outward diffusion of N at the Mo(110) surface, 1.8 N atoms/nm², from its most stable site 2.15 to 4.3 Å deep to that up to 2.15 Å deep
functional: rev-vdW-DF2
overall classical barrier height (ZPE excluded): 1.12 eV
barrier zero-point correction ΔZPE: -0.02 eV
attempt frequency at 300 °C: 6.7e+12 s⁻¹

C diffusion into the Pd(111) surface, C areal density 1.7 nm⁻², initial state: most stable surface site, final state: most stable subsurface site no deeper than 2.15 Å
functional: BEEF-vdW on rescaled rev-vdW-DF2 geometries
overall classical barrier height (ZPE excluded): 0.19 eV